Computed values

HSE06 on r2SCAN geometries run on P-4m2 InAlP2 doped with 1.4×10²¹ cm⁻³ Mg (12.5% of the Al sites), periodically doped ordered alloy, neutral impurities, r2SCAN cell parameters from before doping, excluding SOC (remark: this method missed its lab check) finished: c-axis optical mass m*_opt (undoped host, rigid bands, same hole concentration) = 0.690 m_0, conductivity effective mass perpendicular to c for the undoped host with rigid bands at the same hole concentration = 0.656 m_0
DFT (r2SCAN) run on InGaZnO4 (R3m) with Re on 11.1% of the In sites (1.4×10²¹ cm⁻³), crystal with Ga and Zn in separate layers, periodic array of neutral dopants, at the undoped r2SCAN lattice, no spin-orbit coupling (remark: the same calculation in HSE06 missed its lab check) finished: cc component of the optical mass tensor for undoped host bands rigidly filled to the same electron density = 0.519 m_0, optical effective mass normal to c of the undoped host at the same electron density in the rigid-band approximation = 0.444 m_0